Calculated properties

| Crystal | Symmetry | Method | Remark | Net magnetic moment [μB/atom] |
|---|---|---|---|---|
| Zr5Se4 | I4/m, no. 87 | r2SCAN meta-GGA | - | 0.00 |
| Ir3Ni | P6_3/mmc, no. 194 | r2SCAN meta-GGA | - | 0.67 |
| Pb3Al4O9 | Cmm2 | HSE06 hybrid DFT | - | 0.00 |
| Mg13RuRh6Cu21In | R3 | r2SCAN meta-GGA | - | 0.00 |
| Hf3TiGe7TcF32 | P1 | r²SCAN+rVV10 | the magnetic order is undecided | 0.11 |
| Ti6N7 | R-3, no. 148 | r2SCAN meta-GGA | - | 0.00 |
| Sr2Hf3Zn7 | P-3m1 | r²SCAN+rVV10 | the magnetic order is undecided | 0.03 |
| CdCaO2 | R-3m, no. 166 | HSE06 hybrid DFT | - | 0.00 |
| NiCrB3 | Cmcm, no. 63 | r2SCAN meta-GGA | - | 0.00 |
| ZnNiY2 | Amm2, no. 38 | MS2 | - | 0.00 |
| tin(II) iodide | P-3m1, no. 164 | r²SCAN+rVV10 | - | 0.00 |
| TcNa2O4F | I4_1/amd, no. 141 | r2SCAN meta-GGA | - | 0.00 |